Q: What does DFT (r2SCAN) give for hexagonal Mo4ZnC2P in P-6m2, #187 (constrained to the Nb4ZnC2P lattice) (remark: doubtful)?
A: The resistivity ρ at 300 K is 103 micro-ohm cm.

Task: estimate the DFT (r2SCAN) result for monoclinic Sr2In3Sn in Cm, #8.
Answer: resistivity ρ at 300 K 75 micro-ohm cm

Task: estimate the DFT-PBEsol result for tetragonal TiPt2Ag in I4/mmm, #139.
Answer: resistivity ρ at 300 K 9 micro-ohm cm

Task: estimate the DFT-PBEsol result for tetragonal CaZnIn5 in P4/mmm, #123.
Answer: resistivity ρ at 300 K 14 micro-ohm cm